Computed values

Formula	Symmetry	System	Theory	Remark	Formation energy E_f [eV]
B₅Fe₁₂Si	Immm	neutral Fe vacancy (3-fold site), 36-atom cell, chemical potentials of the pure elements	SevenNet-l3i5 (machine-learned potential)	-	1.7
Ba₂MoO₄	I4/mmm	neutral O vacancy (next to 2 Mo), 35-atom cell, chemical potentials of the pure elements	TM	doubtful: it includes the strain energy of another functional's geometry	6.0
Al₄As₃P	Pm	neutral As self-interstitial, 32-atom cell, chemical potentials of the pure elements	PET-OMat-S (machine-learned potential)	-	2.8
CoIn₃Pd₁₂	P4/mmm	neutral In vacancy (site 1 of 2), 32-atom cell, chemical potentials of the pure elements	r2SCAN meta-GGA	doubtful: it includes the strain energy of another functional's geometry	3.3
Sc2InN3	C2/c	neutral Sc vacancy (site 2 of 2), 36-atom cell, from the pure elements	r2SCAN+D3(BJ)	doubtful: a missing or small moment may come from starting with too little spin, or none	10.2
AlCaN₃Si	P2₁	neutral interstitial O atom, 36-atom cell, chemical potentials of the pure elements	DFT-LDA	doubtful: it includes the strain energy of another functional's geometry	-1.0
Hg₂STe₃Zn₂	Cm	neutral Zn vacancy (next to 4 Te), 32-atom cell, chemical potentials of the pure elements	MACE-MPA-0 (machine-learned potential)	-	1.6
CoGa₅U	P4/mmm	neutral Ga vacancy (12-fold site), 28-atom cell, chemical potentials of the pure elements	SevenNet-l3i5 (machine-learned potential)	-	1.5
Sc4SeS3	Cmmm	neutral S-on-Se antisite, 32-atom cell, from the pure elements	HSE06 hybrid DFT	doubtful: it includes the strain energy of another functional's geometry	-0.4
Mg₃Pd₂RhY₃	P31m	neutral Pd vacancy, 27-atom cell, chemical potentials of the pure elements	r2SCAN meta-GGA	-	2.4
Ga₂SnSr₅	Fmmm	neutral Sn vacancy, 32-atom cell, chemical potentials of the pure elements	PET-OMat-S (machine-learned potential)	-	2.3
Au₆Ga₄Sr	P6̄m2	neutral Au vacancy (4-fold site), 33-atom cell, chemical potentials of the pure elements	r2SCAN meta-GGA	-	0.7